Calculated properties

rhombohedral GaSnCl₃ (R3̄) by r²SCAN+rVV10 => calculated E_g 3.24 eV
orthorhombic TlMnP₃O₉ (Pnma) by r²SCAN+U => avg. Bader charge (Tl) 0.87 e, avg. Bader charge (Mn) 1.66 e, avg. Bader charge (P) 3.86 e, avg. Bader charge (O) -1.57 e
monoclinic Cu₂TiSe₃ (C2/m) by r2SCAN meta-GGA => pressure derivative of the band gap -36.9 meV/GPa, calculated volumetric deformation potential of the energy gap 1.92 eV, calculated a_V (lowest direct gap) 1.43 eV, modulus of hydrostatic compression 52.1 GPa
orthorhombic Y₄Au₃Si (Pmm2) by r2SCAN meta-GGA => DOS(E_F) 0.56 per eV per atom